Calculated properties

| formula | method | result |
|---|---|---|
| gallium impurity occupying germanium site 3 in plane 3, surrounded by 2 Ge and 2 Si, at an amorphous Ti0.50(Si,Ge)0.50 contact on Si0.5Ge0.5 (sample 10) | r2SCAN (VASP, unrelaxed) | energy change on segregation from the bulk -0.35 eV; change in n-type Schottky barrier height 0.400 eV |
| F-decorated Σ3(112) GB in Ir (interstitial position 1) | r2SCAN (CP2K, on a learned potential's structure, mesh ang: 45, transmission mesh ang: 260) | RA 0.767 fΩ m² |